Computed values

* Ni8Mg in I4/mmm, no. 139, moments aligned ferromagnetically: N12 net moment 0.3 μB per atom
* Zn6IrEuBa in P3m1, no. 156: r²SCAN net moment 0.8 μB per atom